Lu₂O₂S (lutetium oxysulphide) (P3̄m1) by r2SCAN+D4 → shear modulus 78 GPa, modulus of elasticity 196 GPa
Rh₃Al₅ intermetallic (Cmmm) by DFT-r2SCAN → magnetic moment 0.00 μB per atom